According to r2SCAN, Sc3AgAu2 (space group P4/mmm) has an imaginary part of the interband dielectric function at 3 eV of 7.7 and an imaginary part of the interband dielectric function at 5 eV of 6.6.
At the r2SCAN level, Mg2Ni2Ga (space group C2/c) shows an imaginary part of the interband dielectric function at 3 eV of 13 and an imaginary part of the interband dielectric function at 5 eV of 5.4.
At the r2SCAN level, LaY2Rh2 (space group Cmcm) shows an imaginary part of the interband dielectric function at 3 eV of 15 and an imaginary part of the interband dielectric function at 5 eV of 7.0.
At the r2SCAN level, Y2Al3Sn4 (space group Cmce) shows an imaginary part of the interband dielectric function at 0.5 eV of 72, an imaginary part of the interband dielectric function at 0.75 eV of 62, an imaginary part of the interband dielectric function at 1 eV of 58, an imaginary part of the interband dielectric function at 1.25 eV of 53, an imaginary part of the interband dielectric function at 1.5 eV of 42 and an imaginary part of the interband dielectric function at 2 eV of 33.
At the r2SCAN level, MgSn2 (space group R-3m) shows an imaginary part of the interband dielectric function at 3 eV of 14 and an imaginary part of the interband dielectric function at 5 eV of 4.2.
At the r2SCAN level, BaPd2Ga2Al (space group Cmcm) shows an imaginary part of the interband dielectric function at 0.5 eV of 63, an imaginary part of the interband dielectric function at 0.75 eV of 49, an imaginary part of the interband dielectric function at 1 eV of 31, an imaginary part of the interband dielectric function at 1.25 eV of 23, an imaginary part of the interband dielectric function at 1.5 eV of 21 and an imaginary part of the interband dielectric function at 2 eV of 15.
According to r2SCAN, Nb4CAs2 (space group Pbam) has an imaginary part of the interband dielectric function at 3 eV of 14 and an imaginary part of the interband dielectric function at 5 eV of 13.
At the r2SCAN level, Sc5Rh6Au (space group Immm) shows an imaginary part of the interband dielectric function at 0.5 eV of 55, an imaginary part of the interband dielectric function at 0.75 eV of 42, an imaginary part of the interband dielectric function at 1 eV of 40, an imaginary part of the interband dielectric function at 1.25 eV of 36, an imaginary part of the interband dielectric function at 1.5 eV of 27 and an imaginary part of the interband dielectric function at 2 eV of 14.
At the r2SCAN level, BaCa3Al8 (space group P3m1) shows an imaginary part of the interband dielectric function at 0.5 eV of 97, an imaginary part of the interband dielectric function at 0.75 eV of 64, an imaginary part of the interband dielectric function at 1 eV of 39, an imaginary part of the interband dielectric function at 1.25 eV of 29, an imaginary part of the interband dielectric function at 1.5 eV of 21 and an imaginary part of the interband dielectric function at 2 eV of 17.
At the r2SCAN level, Ag6Zn6Bi (space group Immm) shows an imaginary part of the interband dielectric function at 0.5 eV of 54, an imaginary part of the interband dielectric function at 0.75 eV of 52, an imaginary part of the interband dielectric function at 1 eV of 40, an imaginary part of the interband dielectric function at 1.25 eV of 53, an imaginary part of the interband dielectric function at 1.5 eV of 51 and an imaginary part of the interband dielectric function at 2 eV of 37.
At the r2SCAN level, Sc2NiGa3 (space group Cm) shows an imaginary part of the interband dielectric function at 0.5 eV of 59, an imaginary part of the interband dielectric function at 0.75 eV of 43, an imaginary part of the interband dielectric function at 1 eV of 30, an imaginary part of the interband dielectric function at 1.25 eV of 25, an imaginary part of the interband dielectric function at 1.5 eV of 24 and an imaginary part of the interband dielectric function at 2 eV of 17.
At the r²SCAN+rVV10 level, CsScCl3 (space group P63/mmc) shows an imaginary part of the interband dielectric function at 0.5 eV of 0.48, an imaginary part of the interband dielectric function at 0.75 eV of 0.26, an imaginary part of the interband dielectric function at 1 eV of 0.19, an imaginary part of the interband dielectric function at 1.25 eV of 0.21, an imaginary part of the interband dielectric function at 1.5 eV of 0.13 and an imaginary part of the interband dielectric function at 2 eV of 0.19.
According to r2SCAN, Nb2MoB2 (space group P4/mbm) has an imaginary part of the interband dielectric function at 0.5 eV of 55, an imaginary part of the interband dielectric function at 0.75 eV of 51, an imaginary part of the interband dielectric function at 1 eV of 48, an imaginary part of the interband dielectric function at 1.25 eV of 39, an imaginary part of the interband dielectric function at 1.5 eV of 33 and an imaginary part of the interband dielectric function at 2 eV of 23.
At the r2SCAN level, Sr2In7Ge (space group P-4m2) shows an imaginary part of the interband dielectric function at 0.5 eV of 42, an imaginary part of the interband dielectric function at 0.75 eV of 35, an imaginary part of the interband dielectric function at 1 eV of 30, an imaginary part of the interband dielectric function at 1.25 eV of 20, an imaginary part of the interband dielectric function at 1.5 eV of 28 and an imaginary part of the interband dielectric function at 2 eV of 23.
According to r2SCAN, B2 uranium monoarsenide has an imaginary part of the interband dielectric function at 3 eV of 12 and an imaginary part of the interband dielectric function at 5 eV of 13.
At the r2SCAN level, C14 MgCo2 (space group P63/mmc) shows an imaginary part of the interband dielectric function at 3 eV of 8.7 and an imaginary part of the interband dielectric function at 5 eV of 6.7.
According to r2SCAN, La2PdGe3 (space group Pmm2) has an imaginary part of the interband dielectric function at 3 eV of 14 and an imaginary part of the interband dielectric function at 5 eV of 9.1.
According to r2SCAN, DyFeSi (space group P4/nmm) has an imaginary part of the interband dielectric function at 0.5 eV of 64, an imaginary part of the interband dielectric function at 0.75 eV of 38, an imaginary part of the interband dielectric function at 1 eV of 27, an imaginary part of the interband dielectric function at 1.25 eV of 23, an imaginary part of the interband dielectric function at 1.5 eV of 19 and an imaginary part of the interband dielectric function at 2 eV of 15.
According to r²SCAN+rVV10, Sn2BiAs (space group R-3m) has an imaginary part of the interband dielectric function at 3 eV of 5.7 and an imaginary part of the interband dielectric function at 5 eV of 2.4.
According to r2SCAN, Eu5V3O7S6 (space group Pmmn) has an imaginary part of the interband dielectric function at 0.5 eV of 8.7, an imaginary part of the interband dielectric function at 0.75 eV of 4.2, an imaginary part of the interband dielectric function at 1 eV of 1.8, an imaginary part of the interband dielectric function at 1.25 eV of 1.8, an imaginary part of the interband dielectric function at 1.5 eV of 2.1 and an imaginary part of the interband dielectric function at 2 eV of 3.2.
According to r2SCAN, Ti2RhSn (space group P4/mmm) has an imaginary part of the interband dielectric function at 0.5 eV of 77, an imaginary part of the interband dielectric function at 0.75 eV of 56, an imaginary part of the interband dielectric function at 1 eV of 39, an imaginary part of the interband dielectric function at 1.25 eV of 28, an imaginary part of the interband dielectric function at 1.5 eV of 25 and an imaginary part of the interband dielectric function at 2 eV of 19.
At the r2SCAN level, ZrNbO4 (space group I41md) shows an imaginary part of the interband dielectric function at 3 eV of 0.26 and an imaginary part of the interband dielectric function at 5 eV of 4.7.
According to r2SCAN, Ti4Ru5Ge (space group P4/mmm) has an imaginary part of the interband dielectric function at 0.5 eV of 20, an imaginary part of the interband dielectric function at 0.75 eV of 18, an imaginary part of the interband dielectric function at 1 eV of 17, an imaginary part of the interband dielectric function at 1.25 eV of 18, an imaginary part of the interband dielectric function at 1.5 eV of 24 and an imaginary part of the interband dielectric function at 2 eV of 34.
At the r2SCAN level, SrCu3Au2 (space group P6/mmm) shows an imaginary part of the interband dielectric function at 3 eV of 7.3 and an imaginary part of the interband dielectric function at 5 eV of 3.9.